Computed values

Crystal; Case; Method; Remark; Isotropic ²⁹Si hyperfine coupling a [MHz]; Axial ²⁹Si hyperfine coupling b (A∥ = a + 2b) [MHz]
c-Si; substitutional Ge paired with substitutional N, charge 0, spin 1/2, about C3v symmetry, nucleus: Si with 4 Si at 2.35 to 2.36 Å, 7.6 Å from the atom with the most spin, mean of 3 alike; r2SCAN on HSE06 geometries; "sensitive to the k-mesh; the isotropic part lacks core polarization"; -7.43; -0.83